CaCoSi$_{2}$ in Cmcm / r2SCAN / shear modulus 76 GPa / Young's modulus 182 GPa